{"compound": "SnSi3C2Ge2", "space_group": "Fmm2", "method": "MACE-MPA-0 (machine-learned potential)", "remark": "doubtful: it relaxed to a cell whose proportions differ from the given one's by over 8%", "shear modulus (Hill average) [GPa]": 27.81, "Young's modulus (Hill average) [GPa]": 75.89, "Poisson's ratio (Hill average)": 0.364, "longitudinal speed of sound in a polycrystal [km/s]": 5.302, "transverse speed of sound in a polycrystal [km/s]": 2.448, "elastic Debye temperature [K]": 321.6}
{"compound": "VCrFe10Pd4", "space_group": "Cmmm", "method": "PET-OMat-S (machine-learned potential)", "remark": "doubtful: it relaxed to a cell whose proportions differ from the given one's by over 8%", "shear modulus (Hill average) [GPa]": 27.75, "Young's modulus (Hill average) [GPa]": 77.95, "highest zone-centre vibration of the computed cell [cm⁻¹]": 270.9, "energy of mixing from CrFe5Pd2 and VFe5Pd2 in the I4/mmm structure [meV/atom]": 4.624, "Poisson's ratio (Hill average)": 0.405, "longitudinal speed of sound in a polycrystal [km/s]": 4.425}
{"compound": "Si3Ge2C3", "space_group": "No. 5", "method": "DFT-PBEsol", "shear modulus (Hill average) [GPa]": 117.8, "Young's modulus (Hill average) [GPa]": 283.1, "energy of mixing from Si5C3 and Ge5C3 in the I-42m structure [meV/atom]": 29.28, "Poisson's ratio (Hill average)": 0.202, "Vickers hardness (empirical estimate) [GPa]": 17.79, "longitudinal speed of sound in a polycrystal [km/s]": 8.698}
{"compound": "NiPtAl", "space_group": "Pnma", "method": "PET-OMat-S (machine-learned potential)", "shear modulus (Hill average) [GPa]": 50.47, "Young's modulus (Hill average) [GPa]": 138.7, "highest zone-centre vibration of the computed cell [cm⁻¹]": 332.2, "energy of mixing from Pt2Al and Ni2Al in the Pnma structure [meV/atom]": -17.97, "Poisson's ratio (Hill average)": 0.374, "longitudinal speed of sound in a polycrystal [km/s]": 4.630}
{"compound": "V3Mo5 intermetallic", "space_group": "No. 123", "method": "PET-MAD-S 1.6 (machine-learned potential)", "shear modulus (Hill average) [GPa]": 81.52, "Young's modulus (Hill average) [GPa]": 213.1, "elastic constant C11 [GPa]": 334.6, "elastic constant C12 [GPa]": 104.8, "elastic constant C13 [GPa]": 113.2, "elastic constant C33 [GPa]": 324.3}
{"compound": "BaCaCdPAs", "space_group": "No. 36", "method": "PET-OMAD-S (machine-learned potential)", "shear modulus (Hill average) [GPa]": 27.33, "Young's modulus (Hill average) [GPa]": 67.79, "Poisson's ratio (Hill average)": 0.240, "longitudinal speed of sound in a polycrystal [km/s]": 4.022, "transverse speed of sound in a polycrystal [km/s]": 2.352, "elastic Debye temperature [K]": 260.1}
{"compound": "Pb3SSe2", "space_group": "No. 15", "method": "DFT-PBEsol", "shear modulus (Hill average) [GPa]": 30.69, "Young's modulus (Hill average) [GPa]": 77.69, "Poisson's ratio (Hill average)": 0.266, "longitudinal speed of sound in a polycrystal [km/s]": 3.433, "transverse speed of sound in a polycrystal [km/s]": 1.939}
{"compound": "barium magnesium lead germanide Ba2Mg2PbGe", "space_group": "No. 74", "method": "PET-OMAD-S (machine-learned potential)", "shear modulus (Hill average) [GPa]": 19.14, "Young's modulus (Hill average) [GPa]": 47.13, "highest zone-centre vibration of the computed cell [cm⁻¹]": 234.2, "energy of mixing from BaMgPb and BaMgGe in the P4/nmm structure [meV/atom]": 15.43, "Poisson's ratio (Hill average)": 0.231, "longitudinal speed of sound in a polycrystal [km/s]": 3.165}
{"compound": "Ba4SiCl4", "space_group": "C2/m", "method": "PET-MAD-S 1.6+D3(BJ) (machine-learned potential)", "shear modulus (Hill average) [GPa]": 8.49, "Young's modulus (Hill average) [GPa]": 22.24, "Poisson's ratio (Hill average)": 0.311, "longitudinal speed of sound in a polycrystal [km/s]": 3.026, "transverse speed of sound in a polycrystal [km/s]": 1.585, "elastic Debye temperature [K]": 155.3}
{"compound": "Hg3SSe2", "space_group": "No. 36", "method": "Stillinger-Weber (force field)", "shear modulus (Hill average) [GPa]": 20.47, "Young's modulus (Hill average) [GPa]": 54.81, "Poisson's ratio (Hill average)": 0.339, "longitudinal speed of sound in a polycrystal [km/s]": 3.222, "transverse speed of sound in a polycrystal [km/s]": 1.591, "elastic Debye temperature [K]": 177.0}
{"compound": "lutetium yttrium oxide LuYO4", "space_group": "No. 8", "method": "DFT-PBEsol", "shear modulus (Hill average) [GPa]": 67.88, "Young's modulus (Hill average) [GPa]": 178.9, "Poisson's ratio (Hill average)": 0.318, "longitudinal speed of sound in a polycrystal [km/s]": 5.869, "transverse speed of sound in a polycrystal [km/s]": 3.033}
{"compound": "Cu3Au-type HfIr3", "method": "PET-MAD-S 1.6 (machine-learned potential)", "shear modulus (Hill average) [GPa]": 180.0, "Young's modulus (Hill average) [GPa]": 435.6, "elastic constant C11 [GPa]": 428.5, "elastic constant C12 [GPa]": 161.8, "elastic constant C44 [GPa]": 220.0, "Poisson's ratio (Hill average)": 0.210}
{"compound": "W4Re3MoSn4 intermetallic", "space_group": "No. 38", "method": "SevenNet-l3i5 (machine-learned potential)", "shear modulus (Hill average) [GPa]": 37.11, "Young's modulus (Hill average) [GPa]": 103.0, "highest zone-centre vibration of the computed cell [cm⁻¹]": 188.9, "energy of mixing from WMoSn and WReSn in the I4/mmm structure [meV/atom]": 32.37, "Poisson's ratio (Hill average)": 0.388, "longitudinal speed of sound in a polycrystal [km/s]": 3.886}
{"compound": "Ti5Rh4Pd", "space_group": "P4/mmm", "method": "PET-MAD-S 1.6 (machine-learned potential)", "shear modulus (Hill average) [GPa]": 37.35, "Young's modulus (Hill average) [GPa]": 103.9, "elastic constant C11 [GPa]": 198.1, "elastic constant C12 [GPa]": 126.2, "elastic constant C13 [GPa]": 143.9, "elastic constant C33 [GPa]": 216.2}
{"compound": "WSiGe", "space_group": "No. 153", "method": "DFT-r2SCAN", "shear modulus (Hill average) [GPa]": 134.9, "Young's modulus (Hill average) [GPa]": 333.7, "energy of mixing from WSi2 and WGe2 in the P6222 structure [meV/atom]": 34.78, "Poisson's ratio (Hill average)": 0.237, "longitudinal speed of sound in a polycrystal [km/s]": 5.938, "transverse speed of sound in a polycrystal [km/s]": 3.486}
{"compound": "magnesium manganese sulfide Mg5MnS6", "space_group": "No. 12", "method": "SevenNet-0 (machine-learned potential)", "shear modulus (Hill average) [GPa]": 30.07, "Young's modulus (Hill average) [GPa]": 78.46, "Poisson's ratio (Hill average)": 0.305}